Simulation summary

With r²SCAN, we obtain for the Al2NP(11-20) surface (R3m, No. 160) (8.7 Å thick layer) an electron affinity χ of 4.0 eV.

Calculations on the ZrY2Mg6(11-20) surface (P6/mmm, No. 191) (8.9 Å thick layer) with PBEsol yield a surface energy σ of 1.0 J/m^2.

With HISS, we obtain for the (11-20) surface of HfTa2NbC4 (R3m) (6.3 Å film) (remark: doubtful: it includes the strain energy of another functional's geometry) a surface energy σ of 3.8 J/m^2.

With WC, we obtain for Si_Sb in PtPdSb2 (P-3m1, No. 164) (1 of 18 replaced) a density of states within about 0.4 eV of the Fermi energy of 0.461 states/eV per atom.

With r²SCAN, we obtain for AlInAg2Sc4 (R-3m, No. 166) an E_f of -0.4 eV per atom.

Calculations on Al_i^0 in Al2CaS2Se2 (Cccm, No. 66) (56 atoms per supercell) with PBEsol+D3(BJ) yield a total magnetic moment per cell of 1 μB and a max. atomic spin moment m_s of 0.114 μB.

With PBEsol, we obtain for ordered Mg0.5Cd0.5S (Cm, No. 8) a bulk modulus B of 60 GPa.

With PET-OMAD-S (machine-learned potential), we obtain for NaRb2P (P6_3/mmc, No. 194) an elastic modulus C44 of 9.96 GPa, a VRH Poisson's ratio of 0.257, a longitudinal wave velocity of the polycrystalline aggregate of 3.096 km/s, a v_t (polycrystal) of 1.771 km/s and a Debye temperature from elastic constants of 182.5 K.

Calculations on P_Sb (site 1 of 5) in Ga5InAsSb5 (P3m1, No. 156) (1 of 20 replaced) with r²SCAN yield an energy of substitution of -0.1 eV.

Calculations on S substituting for O (next to 2 Sn and 2 Zn) in Zn4HfSnO8 (P2/m) (1 in 16) with SevenNet-l3i5 (machine-learned potential) yield an energy of substitution of 2.7 eV.

Calculations on PdLaGe2 (Cmcm, No. 63) with r²SCAN yield a volume of 21 A^3/atom.

Calculations on Al5CuTi6 (Cmmm, No. 65) with r²SCAN+SOC yield a density of states within about 0.4 eV of the Fermi energy of 0.849 states/eV per atom.